DFT results

r2SCAN + SOC predicts that MgAs₂Se₄ (space group R3̄m, no. 166) has a valence spin splitting of 0.00 meV, a valence spin splitting coefficient α of 0.00 eV Å, a conduction spin splitting of 0.00 meV and a conduction spin splitting coefficient α of 0.00 eV Å.
r2SCAN + SOC predicts that Ac(BH4)3 (space group Fm-3c) has a valence spin splitting of 0.00 meV, a valence spin splitting coefficient α of 0.00 eV Å, a conduction split off energy of 0.19 eV, a conduction spin splitting of 0.00 meV and a conduction spin splitting coefficient α of 0.00 eV Å.
r2SCAN + SOC gives Cu₂TeI₄ (space group I4/m, no. 87) a valence spin splitting of 0.00 meV, a valence spin splitting coefficient α of 0.00 eV Å, a conduction spin splitting of 0.00 meV and a conduction spin splitting coefficient α of 0.00 eV Å.
r2SCAN + SOC predicts that C6H14O (space group C2/m) has a valence spin splitting of 0.00 meV, a valence spin splitting coefficient α of 0.00 eV Å, a conduction spin splitting of 0.00 meV and a conduction spin splitting coefficient α of 0.00 eV Å.
r2SCAN + SOC gives Cs3KAs2O5 (space group Cm) a valence spin splitting of 0.00 meV and a conduction spin splitting of 0.00 meV.
r2SCAN + SOC gives Ba6As3P (space group P21/c) a valence spin splitting of 0.00 meV, a valence spin splitting coefficient α of 0.00 eV Å, a conduction spin splitting of 0.00 meV and a conduction spin splitting coefficient α of 0.00 eV Å.
r2SCAN + SOC predicts that C₃H₁₀BF₄N (space group P2₁/m, no. 11) has a valence spin splitting of 0.00 meV, a valence spin splitting coefficient α of 0.00 eV Å, a conduction spin splitting of 0.00 meV and a conduction spin splitting coefficient α of 0.00 eV Å.
r2SCAN + SOC predicts that Cs3Rb2H5 (space group C2/m) has a valence spin splitting of 0.00 meV, a valence spin splitting coefficient α of 0.00 eV Å, a conduction spin splitting of 0.00 meV and a conduction spin splitting coefficient α of 0.00 eV Å.
r2SCAN + SOC predicts that Na₂RbSbS₄ (space group I4̄2m, no. 121) has a valence spin splitting of 7 meV and a conduction spin splitting of 0.00 meV.
r2SCAN + SOC gives YSrSi₄N₇ (space group P6₃mc, no. 186) a valence spin splitting of 0.00 meV and a conduction spin splitting of 0.00 meV.
r2SCAN + SOC predicts that CdHgK₂Br₆ (space group R3, no. 146) has a valence spin splitting of 0.00 meV, a valence spin splitting coefficient α of 0.09 eV Å and a conduction spin splitting of 0.00 meV.
r2SCAN + SOC predicts that C₁₉H₁₅N₃O₃ (space group P1̄, no. 2) has a valence spin splitting of 0.00 meV, a valence spin splitting coefficient α of 0.00 eV Å, a conduction spin splitting of 0.00 meV and a conduction spin splitting coefficient α of 0.00 eV Å.
r2SCAN + SOC gives AcMgGeBr (space group R-3m) a valence spin splitting of 0.00 meV, a valence spin splitting coefficient α of 0.00 eV Å, a conduction spin splitting of 0.00 meV and a conduction spin splitting coefficient α of 0.00 eV Å.
r2SCAN + SOC predicts that BaCsAs (space group Pnma, no. 62) has a valence spin splitting of 0.00 meV, a valence spin splitting coefficient α of 0.00 eV Å, a conduction spin splitting of 0.00 meV and a conduction spin splitting coefficient α of 0.00 eV Å.
r2SCAN + SOC gives Zr₃O₃N₂ (space group Cm, no. 8) a valence spin splitting of 8 meV and a conduction spin splitting of 0.00 meV.
r2SCAN + SOC predicts that Rb2AgIrCl6 (space group Fm-3m) has a valence spin splitting of 0.00 meV, a valence spin splitting coefficient α of 0.00 eV Å, a conduction spin splitting of 0.00 meV and a conduction spin splitting coefficient α of 0.00 eV Å.
r2SCAN + SOC predicts that Al₄CON₂ (space group I4̄2m, no. 121) has a valence spin splitting of 0.00 meV and a conduction spin splitting of 0.00 meV.
r2SCAN + SOC predicts that MoK₂O₃S (space group C2/m, no. 12) has a valence spin splitting of 0.00 meV, a valence spin splitting coefficient α of 0.00 eV Å, a conduction spin splitting of 0.00 meV and a conduction spin splitting coefficient α of 0.00 eV Å.
r2SCAN + SOC predicts that InF (indium(I) fluoride) (space group Aem2, no. 39) has a valence spin splitting of 0.00 meV, a valence spin splitting coefficient α of 0.10 eV Å and a conduction spin splitting of 25 meV.
r2SCAN + SOC predicts that NbCa₂Li₃O₆ (space group C2/m, no. 12) has a valence spin splitting of 0.00 meV, a valence spin splitting coefficient α of 0.00 eV Å, a conduction spin splitting of 0.00 meV and a conduction spin splitting coefficient α of 0.00 eV Å.
r2SCAN + SOC gives SrAu₂S₄O₁₆ (space group C2/m, no. 12) a valence spin splitting of 0.00 meV, a valence spin splitting coefficient α of 0.00 eV Å, a conduction spin splitting of 0.00 meV and a conduction spin splitting coefficient α of 0.00 eV Å.
r2SCAN + SOC predicts that C₁₇H₁₉ClN₂O₃ (space group C2, no. 5) has a valence spin splitting of 0.00 meV and a conduction spin splitting of 0.00 meV.
r2SCAN + SOC gives CdMgTeSe (space group R3m, no. 160) a valence spin splitting of 0.00 meV, a conduction spin splitting of 0.00 meV and a conduction spin splitting coefficient α of 0.06 eV Å.
r2SCAN + SOC predicts that Rb2PbHg2Te4 (space group C2/m) has a valence spin splitting of 0.00 meV, a valence spin splitting coefficient α of 0.00 eV Å, a conduction spin splitting of 0.00 meV and a conduction spin splitting coefficient α of 0.00 eV Å.
r2SCAN + SOC predicts that BaGeTeO₆ (space group P6̄c2, no. 188) has a valence spin splitting of 0.00 meV and a conduction spin splitting of 0.00 meV.
r2SCAN + SOC predicts that HfK₂TeSe₂ (space group Cmcm, no. 63) has a valence spin splitting of 0.00 meV, a valence spin splitting coefficient α of 0.00 eV Å, a conduction spin splitting of 0.00 meV and a conduction spin splitting coefficient α of 0.00 eV Å.
r2SCAN + SOC gives RbLuZnTe2S (space group Cmcm) a valence spin splitting of 0.00 meV, a valence spin splitting coefficient α of 0.00 eV Å, a conduction spin splitting of 0.00 meV and a conduction spin splitting coefficient α of 0.00 eV Å.
r2SCAN + SOC predicts that CaLiP₃O₉ (space group P1̄, no. 2) has a valence spin splitting of 0.00 meV, a valence spin splitting coefficient α of 0.00 eV Å, a conduction spin splitting of 0.00 meV and a conduction spin splitting coefficient α of 0.00 eV Å.
r2SCAN + SOC predicts that InBiTeS₂ (space group P2₁/m, no. 11) has a valence spin splitting of 0.00 meV, a valence spin splitting coefficient α of 0.00 eV Å, a conduction spin splitting of 0.00 meV and a conduction spin splitting coefficient α of 0.00 eV Å.
r2SCAN + SOC gives C₈H₅NO₅ (space group P2₁/c, no. 14) a valence spin splitting of 0.00 meV, a valence spin splitting coefficient α of 0.00 eV Å, a conduction spin splitting of 0.00 meV and a conduction spin splitting coefficient α of 0.00 eV Å.
r2SCAN + SOC predicts that Se₂S (space group C2, no. 5) has a valence spin splitting of 39 meV, a valence spin splitting coefficient α of 0.25 eV Å and a conduction spin splitting of 6 meV.
r2SCAN + SOC predicts that BiLi₃S₃ (space group R3̄, no. 148) has a valence spin splitting of 0.00 meV, a valence spin splitting coefficient α of 0.00 eV Å, a conduction spin splitting of 0.00 meV and a conduction spin splitting coefficient α of 0.00 eV Å.